Task: estimate the GGA-PBEsol result for substitutional Si on the Bi site (Si_{Bi}) in Ba2 Bi1 N1 Sr1 (space group P2/m) (1 in 6) (remark: doubtful).
Answer: net spin magnetic moment per cell 0.242 μB and largest single-site spin moment (m_max) 0.111 μB

Task: estimate the HSE06 result for substitutional Ta on the Mo site (Ta_{Mo}) in ZrMo2B4 (zirconium molybdenum boride) (space group C2/m) (1 in 10).
Answer: energy of substitution -1.06 eV

Task: estimate the TPSS result for substitutional O on the C site (O_{C}) in wurtzite SiC (1 in 18).
Answer: photon energy at which the absorption coefficient reaches 10 μm⁻¹ 1.086 eV, reflectance at 589 nm 20.46 %, refractive index at a wavelength of 589 nm 2.620, imaginary refractive index (589 nm) 0.267, refractive index at a wavelength of 193 nm 3.604 and imaginary refractive index (193 nm) 2.055

Task: estimate the r²SCAN result for the (11-20) facet of BeZnTe2 (beryllium zinc telluride) (space group P3m1) (10.3 Å film).
Answer: CBM depth below vacuum 3.18 eV

Task: estimate the GGA-PBEsol result for substitutional Pt on the Rh site (Pt_{Rh}) in RhSi2 (rhodium silicide) (space group C2/m) (1 in 12).
Answer: a 5.588 Å, b 11.06 Å, c-axis length 5.592 Å, avg. dopant–NN distance (9 neighbors) 2.542 Å and per-atom volume change ΔV/V_0 0.539 %

Q: What does HSE06 give for a (100)-oriented intermetallic CoPt3Ni2 surface (space group C2/m) (6.5 Å film) (remark: doubtful: it includes the strain energy of another functional's geometry)?
A: The γ_surf is 1.33 J/m^2.

Q: What does r²SCAN give for a neutral vacancy on the Na sublattice (V_{Na}) in NaTlO2 (sodium thallium oxide) (space group P6_3/mmc) (32-atom cell)?
A: The net spin magnetic moment per cell is 1 μB and the largest single-site spin moment (m_max) is 0.102 μB.

Q: What does r²SCAN give for the (010) facet of Mg2Nb2O7 (magnesium niobium oxide) (space group C2/m) (4.4 Å film)?
A: The CBM depth below vacuum is 2.59 eV.

Q: What does Stillinger-Weber (force field) give for Hg1 S1 Se2 Zn2 (space group Cm)?
A: The VRH shear modulus G is 27.12 GPa, the VRH Young's modulus is 71.99 GPa, the Voigt-Reuss-Hill Poisson ratio ν_VRH is 0.327, the longitudinal sound speed in the polycrystalline material is 4.145 km/s, the polycrystalline shear wave velocity is 2.100 km/s and the Debye characteristic temperature from elastic data is 244.8 K.

Q: What does HISS give for the (001) surface of scheelite LuNbO4 (space group I41/a) (10.7 Å film)?
A: The calculated lowest direct band-gap energy E_dir is 6.134 eV.

Q: What does r²SCAN give for H8N2ClF (space group F-43m) (remark: doubtful: the cell and its end members may not have kept one structure)?
A: The enthalpy of mixing ΔH_mix from the P-43m end members H4NF and H4NCl is 44.12 meV/atom.

Q: What does HSE06 give for a (001)-oriented Br4 Cl2 Ru1 Tl2 surface (space group C2/m) (5.8 Å film) (remark: doubtful: this k-mesh is coarse for a metal)?
A: The ionization potential is 6.94 eV.

Q: What does HSE06 give for a (100)-oriented intermetallic ScAuAg surface (space group P4/nmm) (5.3 Å film)?
A: The electronic density of states near the Fermi level (within about 0.2 eV) is 0.501 states/eV per atom.

Task: estimate the r²SCAN result for a neutral vacancy on the Na sublattice (V_{Na}) in F1 Na1 O4 S1 Zn1 (space group C2/c) (32-atom cell).
Answer: avg. 1NN radial relaxation around the defect (+ outward, − inward) 0.030 Å and maximum atomic displacement in the host lattice 0.228 Å

Q: What does rev-vdW-DF2 give for Bi2In2GaSbSe9 (space group Cm)?
A: The formation enthalpy is -0.39 eV/atom.

Task: estimate the GGA-PBEsol result for intermetallic Sc2Ir3Ga (space group P-3m1).
Answer: formation enthalpy -0.85 eV/atom